Calculated properties

[SG4] orthorhombic InAl₆P₂As₅ (Imm2): calculated electronic band gap = 1.1 eV
[HSE] orthorhombic MgHgZn₂Te₄ (Amm2), +2% equibiaxial strain in (010): calculated electronic band gap = 1.2 eV
[r2SCAN+D3(BJ)] rhombohedral InGaSSe (R3m), +0.8% equibiaxial strain in (0001): calculated electronic band gap = 0.9 eV
[HSE] cubic CaFe₃O₄ (Pm3̄m), 120° magnetic order (remark: doubtful): calculated electronic band gap = 2.4 eV
[DD-r2SCANH] triclinic C₆H₃F₅O₃Se (P1̄), P = 1 GPa: calculated electronic band gap = 6.5 eV
[N12-SX] Ge₂SeTe, two-dimensional crystal, under an in-plane biaxial strain of -0.75% (remark: doubtful: it relaxed to a cell whose proportions differ from the given one's by over 8%): calculated electronic band gap = 1.1 eV
[DFT-LDA] trigonal Ge₄Si₇C (P3m1), constrained to the Sn₄Si₇C lattice: calculated electronic band gap = 0.0 eV
[DD-PBE0] BaPb3O4 (P-62c): calculated electronic band gap = 3.1 eV
[DFT-LDA] TiPt3S3Se5 (P3m1): calculated electronic band gap = 0.0 eV
[M08-SO] CH4N2Se (P4/nmm), at 2 GPa: calculated electronic band gap = 6.8 eV
[HSEsol] monoclinic Sn₃Ge₂ (Cm): calculated electronic band gap = 0.0 eV
[PBEsol+DMFT] rhombohedral MnFeCoNi (R3m), +1.5% equibiaxial strain in (0001): calculated electronic band gap = 0.0 eV
[PBEsol+SOC] hexagonal LaCu₃Al₂ (P6/mmm): calculated electronic band gap = 0.0 eV
[HSE] orthorhombic In₂GaAlN₄ (Imm2): calculated electronic band gap = 1.4 eV
[HLE17] In3GaAl4SbAs7 (Pm), +3.6% biaxial strain in the (100) plane, other dimensions held (remark: doubtful: the gap is so narrow that the bands may be crossed or inverted): calculated electronic band gap = 0.0 eV
[HSE] rhombohedral Sc₃Y₂Ga₂N₇ (R3m), P = 12 GPa: calculated electronic band gap = 1.3 eV
[GGA-PBEsol] trigonal CoNi₂Cu₂ (P3̄m1): calculated electronic band gap = 0.0 eV
[PBEsol0] rhombohedral InGaAl₃P₅ (R3m): calculated electronic band gap = 2.4 eV
[HSE] trigonal TaW₂Se₄Te₂ (P3m1): calculated electronic band gap = 0.0 eV
[rVV10] orthorhombic V₄Nb₂MoWSe₁₆ (Amm2): calculated electronic band gap = 0.0 eV
[GGA-PBEsol] monoclinic Ag₄SnSiS₆ (Cm), shear strain of +4.5% between the [100] and [010] directions: calculated electronic band gap = 0.0 eV
[GGA-PBEsol] orthorhombic Mg₃P₂O₈ (Cmce), +2% equibiaxial strain in (001): calculated electronic band gap = 4.7 eV
[HSE] cubic Pd₇Cd (Fm3̄m), +2.4% equibiaxial strain in (110): calculated electronic band gap = 0.0 eV
[PBEsol+D3(BJ)] 2H delafossite CuAlO₂: calculated electronic band gap = 2.0 eV